First-principles data

At the DFT (r2SCAN) level, monoclinic MgPd3Sn (space group C2/c) shows a perceptual lightness L* of 79, a color coordinate a* of 3, a CIELAB b* (+ yellow, − blue) of 13 and a C* of 13.
At the DFT (r2SCAN) level, orthorhombic LiVO2(TeO3) (space group P2_12_12_1) shows a G of 29.8 GPa, a modulus of elasticity in tension of 71.5 GPa, a Poisson ratio of 0.20, a mass density of 4.31 g/cm^3, a modulus of hydrostatic compression of 38.9 GPa and a universal anisotropy factor A_U of 0.33.
According to DFT (r2SCAN), the 119Sn Mössbauer resonance in monoclinic Sr2Ag2Sn3 (space group C2/m) has a ⟨δ⟩ relative to CaSnO3 or SnO2 of 2.21 mm/s.
According to DFT (r2SCAN), monoclinic Zn3Ga2(SeO3)6 (space group P2_1/c) has a shortest Se–O bond length of 1.69 Å, a shortest Ga–O bond length of 1.91 Å and a shortest Zn–O bond length of 1.99 Å.
At the DFT (r2SCAN) level, Mg6IrPd5 (space group Cmmm) shows an optical reflectivity R at 450 nm of 56 %, an optical reflectivity R at 550 nm of 62 %, an optical reflectivity R at 633 nm of 64 % and an optical reflectivity R at 650 nm of 64 %.
According to r2SCAN+rVV10 shifted to the HSE06 gap, monoclinic SrLaAgTe3 (space group P2_1/m) has a refractive index at 589 nm at 8° to the c axis of 3.10, an index of refraction at 589 nm approximately perpendicular to the bc-plane of 3.12 and a real part of the refractive index for E ∥ b at 589 nm of 3.17.
According to DFT (r2SCAN), orthorhombic Ta5Ru6Al (space group Immm) has a calculated band gap of 0.0 eV.
At the DFT (r2SCAN) level, orthorhombic YNiPt (space group Imma) shows an optical reflectivity R at 450 nm of 56 %, an optical reflectivity R at 550 nm of 64 %, an optical reflectivity R at 633 nm of 61 % and an optical reflectivity R at 650 nm of 60 %.
At the DFT (r2SCAN) level, tetragonal BaAu2GaSn (space group P4/nmm) shows a magnitude of the Ga quadrupole coupling constant of 14.9 MHz, a highest zero-field quadrupole resonance frequency of the Ga nuclei of 7.43 MHz, a Sn-site V_zz of -15.5 ×10²¹ V/m² and a Sn-site field-gradient asymmetry parameter of 0.00.
According to r2SCAN+U, orthorhombic Li2NiMn2O6 (space group Cmce) has a mean Bader atomic volume of lithium of 3.2 Å^3, a mean Bader atomic volume of nickel of 8.7 Å^3, a mean Bader atomic volume of manganese of 6.6 Å^3 and a mean Bader atomic volume of oxygen of 13.3 Å^3.
At the DFT (r2SCAN) level, Hf3Zr2Sb2 (space group C2/m) shows a density of states at the Fermi energy of 0.74 per eV per atom.
According to DFT (r2SCAN), tetragonal SrAu5Al (space group I-4m2) has a calculated band gap of 0.0 eV.
At the DFT (r2SCAN) level, hexagonal TaRhGa (space group P-62m) shows an interband ε_2 at 3 eV of 20 and an interband ε_2 at 5 eV of 16.
At the DFT (r2SCAN) level, trigonal Ag5MgSbO6 (space group P-31c) shows a m_e* of 0.38 m0.
At the r2SCAN+rVV10 level, triclinic C10H10Cl10Cu3N2 (space group P-1) shows an electron occupation of the 2p subshell per nitrogen atom of 3.0, a centre of gravity of the occupied N 2p states with respect to the top of the valence band of -6.91 eV, an electron occupation of the 1s subshell per hydrogen atom of 0.6, a centre of gravity of the occupied H 1s states with respect to the top of the valence band of -6.65 eV, an electron occupation of the 3d subshell per copper atom of 9.4 and a centre of gravity of the occupied Cu 3d states with respect to the top of the valence band of -2.00 eV.
According to DFT (r2SCAN), HfZrFeRh (space group F-43m) has a magnetisation μ_0M of 0.18 T and a spin polarization at E_F of 68 %.